The (Fᵢ–Cl_O) defect complex in baddeleyite (ZrO₂) (net charge +1, electron spin 1/2, host O site with 3 bonds to Zr averaging 2.09 Å, symmetry close to C1) was studied in HSE06 (remark: this charge is never the stable one), where its net spin magnetization summed over all Cl sites equals 0.24 electrons, its net spin magnetization summed over all F sites equals 0.01 electrons, its net spin magnetization summed over all O sites equals 0.77 electrons and its net spin magnetization summed over all Zr sites equals -0.02 electrons.

Within r2SCAN, C_Si in β-Si₃N₄ (M_tot = 1 μ_B at q = +1, M_tot = 0 μ_B at q = 0) (remark: one vibration describes it poorly; one charge would lose its carrier to a band; from an extrapolated curve; such barriers missed their lab check, and real ones can be far lower) is found to have a classical hole trapping barrier from configuration-coordinate potential energy curves, defect charge 0 before capture of 0.50 eV and a Marcus barrier height for hole trapping at the defect with charge 0 of 0.32 eV.

An N atom (bonded to 2 C and Hf, and to La of the surface; one of 3 alike) of intact adsorbed HfCp(NMe2)3 on clean h-La₂O₃(0001) surface (areal coverage of 0.83 per square nanometer) was studied in r2SCAN on r2SCAN+rVV10 geometries (remark: a little less sure, as it converged slowly), where its Bader charge of N with the core hole (hole charge included) equals -1.20 e and its Bader electron gain ΔN of the adsorbate in response to core ionization (overestimates the transferred charge) equals 0.17.

The (Ca_Ga–Al_Ga) defect complex in wurtzite GaN (+1 charge state, S = 1, near-C1 symmetry) was studied in PBEsol on HSE06 geometries, where its net spin magnetization summed over all Al sites equals 0.00 electrons, its net spin magnetization summed over all Ca sites equals 0.06 electrons, its net spin magnetization summed over all Ga sites equals 0.00 electrons and its net spin magnetization summed over all N sites equals 1.94 electrons.

Within r2SCAN, an O atom (bonded to 1 In, 1 Ga and 1 Zn at 1.83 to 2.20 Å) in amorphous oxide with a metal composition of In:Ga:Zn = 1:3:2 (pristine, quenched model 8) (remark: such values missed their lab check; a learned potential made the glass) is found to have a C_Q(¹⁷O) of 4.87 MHz and a quadrupolar asymmetry parameter ηQ of 0.78.

Within rev-vdW-DF2, Al(CH3CH(CH2)CH3)2(iPr-amd) adsorbed on Al/Cu-terminated η2-CuAl(001) (axes b < c < a) (iPr-amd: N,N'-diisopropylacetamidinate) (remark: this method missed its lab check; some starts fell apart, so it may be short-lived) is found to have an Ead (negative = bound) of -1.36 eV and a formation energy taking Al(s), CH₄(g), NH₃(g) and H₂(g) as the reference states of 9.14 eV.

Within ωB97X-D3(BJ), the homogeneous gas-phase conversion of Ir(acac)(CO)₂ and BCl₃ into IrCl(CO)₂ and BCl₂OC(CH₃)(CHC(CH₃)(O)) by exchange of ligands (acac: acetylacetonate) is found to have a reaction entropy ΔSr (298 K, 1 bar) of 19.6 J/(mol K).

The band of the symmetric Mo-C stretch of C bonded to Mo and O (mixed with the skeletal bend at C bonded to Mo and O; one mode per cell) at the reacting site after the step Mo(CO)6 → Mo(CO)5* + CO* on clean Cu(111) (computational cell 0.9 nm² in area) was studied in rev-vdW-DF2 (remark: the product may have lower forms), where its d_avg of the bonds involved in the stretching mode equals 2.019 Å.

interstitial H near the interface of amorphous Y2O3 on amorphous SiO2 (1.3 Å into the amorphous SiO2 from interface 1, bonded to 1 O at charge +1, bonded to 1 Si at charge -1) was studied in HSE06 (remark: one site in one model; shallow levels aren't counted; includes a wider rearrangement of the stack), where its equilibrium trap charge state with EF at Ev of a-Y₂O₃ equals 1 e and its charge state of lowest formation energy at the conduction band minimum of amorphous Y₂O₃ equals -1 e.

Within r2SCAN+rVV10, one H2O molecule in TiSi₂O₆ with an amorphous structure (at one cell's bottleneck, in a ring of 1 Ti, 5 Si and 6 O atoms, centred 1.7 Å from the nearest atom of the undisturbed glass, closest contact H to O 1.68 Å, at the transition state) (remark: a learned potential made the glass) is found to have a 7th highest harmonic eigenfrequency of the guest with the glass immobilised of 360 1/cm and a 8th highest harmonic eigenfrequency of the guest with the glass immobilised of 300 1/cm.

an additional molybdenum atom in the amorphous Na₂Si₂O₅ matrix (lowest-energy site per supercell, averaged over supercells) was studied in DD-PBE0 on r2SCAN geometries (remark: not checked against measurements; a learned potential made the glass), where its transition level ε(+3/+2) measured from the VBM equals 3.95 eV and its transition level ε(+2/+1) measured from the VBM equals 5.68 eV.

An O atom (in CHO2; bonded to C; accepting an H bond from O) of reacted HCOOH (split into CHO2 (on Ga) and H (on O)) on hydroxylated β-Ga₂O₃(010) at a terminal OH coverage of 5.8 nm⁻² and a bridging OH coverage of 5.8 nm⁻² (areal coverage of 0.73 per square nanometer) was studied in HSE06 ΔSCF on r2SCAN+rVV10 geometries (remark: not checked against measurements; other products may be lower), where its O 1s core-electron binding energy shift (ΔCEBE) relative to O bound to C in an isolated HCOOH molecule equals -1.75 eV.